First-principles data

* MoCrCN (R3m, #160): r²SCAN B0 303 GPa
* Sr3MnTe4 (R-3m, #166): r²SCAN+rVV10 B0 41 GPa